When Co(C) in cubic diamond (C) (q = +1) is calculated with HSE06 (partly with r2SCAN force constants) + T-matrix (remark: not checked against measurements; from a small supercell, whose images affect the defect strongly), the ν_res, lowest resonant scattering frequency of phonons, sharp or broad, from phase shifts is 7.9 THz.
We ran LAK on r2SCAN geometries on a Ga atom (bonded to 4 O; 3.19 Å from the defect) at interstitial H (charge -1; as H on metal; nearest metals Ga at 1.5 Å, Ga at 2.5 Å, Ga at 2.8 Å, Ga at 3.0 Å and Ga at 3.1 Å) in amorphous gallium-zinc oxide (2:1 Ga:Zn) (remark: such values missed their lab check; a learned potential made the glass; usually not the lowest form at this charge; the sign means little, as η is near 1) and found that its ⁷¹Ga quadrupolar coupling constant C_Q is 11.8 MHz.
We ran rev-vdW-DF2 on the barrier-top configuration for Si diffusion into stepped Mo(321) (1.8 Si atoms/nm², between the most stable surface site and the most stable site 2.15–4.3 Å below the surface) (remark: a whole plane shifted sideways, so it may depend on the slab's size; the saddle leads to a state with a displaced host atom) and found that its perpendicular height of silicon measured from the outermost atoms of the clean surface is -4.82 angstrom, its minimum Si–Mo interatomic distance is 2.19 angstrom and its Bader charge of the silicon atom is 0.00 e.
When CCHCHCHCHC adsorbed on the TiSi₂ (131) facet terminated by silicon and titanium (C54 structure, a axis shortest, c axis longest) is calculated with optB88-vdW//rev-vdW-DF2 (remark: the same calculation in rev-vdW-DF2 missed its lab check), the ΔE_f [CH₄(g)/H₂(g) reference] is 6.23 eV.
We ran DD-RSH-CAM on Pd(Mg) in MgZn₇Se₈ in F-43m, no. 216 (alloy with ordered site occupancies) and found that its closest palladium–selenium distance, charge state +1 is 2.46 angstrom, its off-center displacement of Pd (charge state +1) is 0.03 angstrom, its closest palladium–selenium distance, charge state 0 is 2.47 angstrom, its off-center displacement of Pd (charge state 0) is 0.14 angstrom, its closest palladium–selenium distance, charge state -1 is 2.50 angstrom and its off-center displacement of Pd (charge state -1) is 0.07 angstrom.
When the etch step HCl(g) → Cl (on 1 Si) + H (on 1 N) (HCl splitting its H-Cl bond, starting over Si and N) on adsorbate-free β-Si₃N₄(10-10) (simulation cell of 1.32 nm²) is calculated with RPBE//r2SCAN+rVV10 (remark: not checked against measurements; other bonds change too), the energy of the same dissociation relative to the separated reactants, product in its lowest-energy structure found even if bonded otherwise than in the equation is -3.65 eV.
We ran r2SCAN+rVV10 on (Gd, Ta) co-doped anatase TiO₂ (1 Gd_Ti + 1 Ta_Ti in 16 f.u.) (lowest-energy configuration found, zero stress, space group P1) (remark: not checked against measurements) and found that its average length of the bonds to titanium is 1.945 angstrom, its ECN of Ti is 5.8, its average length of the bonds to gadolinium is 2.189 angstrom, its ECN of Gd is 5.8, its average length of the bonds to tantalum is 1.976 angstrom and its ECN of Ta is 5.9.
We ran r2SCAN+rVV10 on the band of the bend of OH bonded to Si (mixed with the Si-O stretch of OH bonded to Si; motion of the slab's own bonds; the higher in wavenumber of 2 such; one mode per cell) at the reacting site before the step O-MoCl4* + H2O → O-MoCl3(OH)* + HCl (earlier: MoCl5 binds at O-H and loses Cl as HCl) on SiO₂(101) (α-cristobalite, 4.9 single silanols/nm²) (in-plane cell area of 1.6 nm²) and found that its share of the assigned vibration in the band is 58 %.
When an O atom (neighbours Ga at 1.84 Å (which has 4 O), Zn at 1.89 Å (4 O), Ga at 1.90 Å (4 O); 2.04 Å from the defect) at an O vacancy (charge +2; the missing O was bonded to 1 Ga and 2 Zn; nearest metals Zn at 1.9 Å, Ga at 2.2 Å, Zn at 2.6 Å, Ga at 3.2 Å and Ga at 3.9 Å) in amorphous gallium-zinc oxide (1:2 Ga:Zn) is calculated with LAK with a full core hole on r2SCAN geometries (remark: such values missed their lab check; a learned potential made the glass; includes a lasting rearrangement of the glass), the E_onset(with defect) − E_onset(without defect) for the same atom's O K-edge absorption is 0.88 eV and the O K-edge absorption centroid shift relative to the same atom without the defect is 0.06 eV.
We ran LC-ωPBE-D3(BJ)/SMD//B3LYP-D4 on the aqueous oxidation of the Si-Si bond of SiH(OSiH3)2-SiH3 (a cluster model of silicon's native oxide) by ClO⁻ (reactants plus 3 explicit H2O, etchant conc. 1 M, multistep oxidative route) (remark: this method missed its lab check; only the oxidant's O transfer was searched, and its Cl transfer may be much faster) and found that its maximum Gibbs energy rise from the reactants or any minimum to a later transition state at 25 °C is 54.9 kJ mol⁻¹ and its base-10 logarithm of the per-bond Eyring rate in s⁻¹ at 25 °C and an etchant concentration of 1 mol L⁻¹ is 3.2.
When the bound Br–vacancy pair, with the vacancy on the Si site, in NiSi in Pnma, no. 62 (Br with 6 Ni and 2 Si neighbors) is calculated with r²SCAN, the net Bader charge of bromine is -0.37 e and the Bader atomic volume of bromine is 16.9 Å^3.
When the elementary step CHCHCHCHCCHCH* + * → CHCHCCHCHCHC* + H* on Rh(100) is calculated with rev-vdW-DF2 (remark: this method missed its lab check), the activation energy from the adsorbed reactant is 0.56 eV.
When a surface Al atom (bonded to 3 O, and to N of the adsorbate; 0.4 Å above the adsorbate-free surface's top heavy atom; Al-O 1.72 to 1.73 Å, Al-adsorbate N 1.99 Å) beside intact adsorbed Ta(NMe2)5 on clean α-Al₂O₃(0001) (surface coverage 0.73 nm⁻²) is calculated with r2SCAN on r2SCAN+rVV10 geometries (remark: partly dissociated, with a bond stretched by over 18%; at best metastable, as a reacted form is lower), the ground-state Bader charge of Al is 2.46 e and the Bader charge on Al in the core-hole state, including the charge of the hole is 2.92 e.
We ran r2SCAN molecular dynamics on one impact of a neutral 25 eV Ar atom on chlorinated monoclinic HfO2(-111), with 2.3 terminal Cl and 6.9 bridging Cl per nm² (incident along the normal, aimed at a point 0.1 Å from the middle of the widest gap between the top atoms, on a line that passes 0.14 Å from O 0.6 Å below the top and 1.89 Å from Hf 0.1 Å below the top, slab at 0 K) (remark: not checked against measurements; one trajectory, not a mean) and found that its outgoing angle of the reflected argon atom with respect to the surface normal is 9 deg and its angle between the incident and final velocities of the scattered Ar is 171 deg.
When the reaction Rh(Cp)* → Rh(cyclo[CCHCHCHCH])* + H* on Si-terminated MnP-type RhSi(011) (axes b < a < c) precovered with 15.2 Si per nm² (in-plane cell area 1.58 nm²) is calculated with harmonic transition-state theory on optB88-vdW//rev-vdW-DF2 (remark: the same calculation in rev-vdW-DF2 missed its lab check on clean surfaces' barriers; the surface itself rearranges), the base-10 logarithm of the forward reaction rate constant in s⁻¹ at 200 °C is -1.0, the base-10 logarithm of the forward reaction rate constant in s⁻¹ at 300 °C is 1.3 and the base-10 logarithm of the forward reaction rate constant in s⁻¹ at 400 °C is 3.0.
We ran HSE on Be(Ge) in alpha-quartz GeO₂ in P3₁21, no. 152 and found that its minimum stable charge state is -2 e.
We ran rev-vdW-DF2 on the band of the symmetric Mo-O stretch of O bonded to Mo (one mode per cell) at the reacting site after the step O-H* + MoO2Cl2 → O-MoO2Cl* + HCl on OH/H-terminated GaAs(110) (one OH on each surface Ga, one H on each surface As) (in-plane cell area of 1.4 nm²) (remark: not checked against measurements; the product may have lower forms) and found that its IR intensity per cell with the field normal to the surface is 16 km/mol.
When the 102 O atoms in amorphous indium-zinc oxide (5:1 In:Zn) (melt-quench model no. 4, without defects) is calculated with r²SCAN (remark: such values missed their lab check; a learned potential made the glass), the mean absolute ¹⁷O quadrupolar coupling constant C_Q over all sites is 3.02 MHz, the average magnitude of C_Q(¹⁷O) for the 26 O atoms bonded to 3 metals is 4.49 MHz and the average magnitude of C_Q(¹⁷O) for the 74 O atoms bonded to 4 metals is 2.51 MHz.
We ran transition-state theory with Eckart tunneling on r2SCAN-D4//ωB97X-D3(BJ) on the gas-phase oxidative addition Rh(CH2CHCH2)(CO)2 + N2H4 → Rh(CH2CHCH2)(NH2)2(CO)2 (remark: the same calculation in ωB97M-V missed its lab check on rates; spin-contaminated; may be far slower at low pressure) and found that its log10(k_∞/cm³ molecule⁻¹ s⁻¹) at 100 °C is -35.5, its log10(k_∞/cm³ molecule⁻¹ s⁻¹) at 200 °C is -31.0, its log10(k_∞/cm³ molecule⁻¹ s⁻¹) at 300 °C is -28.0 and its log10(k_∞/cm³ molecule⁻¹ s⁻¹) at 400 °C is -25.9.
When ZB ZnO containing 16.7% lithium and 16.7% gallium (cation basis) (fully relaxed, single Zn₃₂Li₈Ga₈O₄₈ SQS) is calculated with LDA (remark: the same calculation in HSE06 missed its lab check), the theoretical band gap (counting any defect levels) is 1.06 eV.
When the oxidation of the Si–Ge bond in the SiGe cluster model SiH₂(OH)-GeH₃ by H₂SO₅ in aqueous solution (extra explicit H2O: 3, etchant: 1 M and preassociated, oxidation: multistep) is calculated with r2SCAN-D4/SMD//B3LYP-D4 (remark: this method missed its lab check; no saddle was found, so a constrained structure stands in for it), the ΔG‡(TS1) relative to separated reactants (Si–O formation + 2 H transfers, 25 °C) is 62.1 kJ mol⁻¹.
We ran rev-vdW-DF2 on the reaction Ir(hfac)(CO)2* → Ir(hfac)(CO)* + CO* on Ir(211) precovered with 7.7 NH per nm² (1.82 nm² cell, hfac: hexafluoroacetylacetonate) (remark: this method missed its lab check on clean surfaces' barriers; the top lies below the separated reactants or products) and found that its E_TS relative to the gas-phase reactant is -1.67 eV.
When a Zr atom (bonded to 4 O at 1.94 to 2.01 Å; 2.4 Å from the defect's centre; 1.1 Å into the amorphous ZrO2 from the interface) at an O vacancy (charge +2; 1.1 Å into the amorphous Al2O3 from the interface) in a stack of bilayer of a-ZrO₂ on top of a-Al₂O₃ is calculated with HSE06 ΔSCF (remark: atoms' shifts narrowly missed their lab check; one small model of the interface), the Zr 3d BE shift (reference: mean peak position inside the amorphous ZrO₂, defect absent) is 0.50 eV.
We ran transition-state theory on r2SCAN+rVV10 on a single Mn adatom on monolayer MoS2 under 3% of biaxial tension (remark: this method missed its lab check on barriers; may depend on the cell and k-mesh; assumes that the spin changes freely along the path; functionals disagree on its spin) and found that its site-to-site jump frequency per path along the easiest direction at 25 °C is 8.9e+07 s⁻¹, its site-to-site jump frequency per path along the easiest direction at 100 °C is 7.2e+08 s⁻¹, its site-to-site jump frequency per path along the easiest direction at 250 °C is 7.8e+09 s⁻¹ and its site-to-site jump frequency per path along the easiest direction at 400 °C is 2.9e+10 s⁻¹.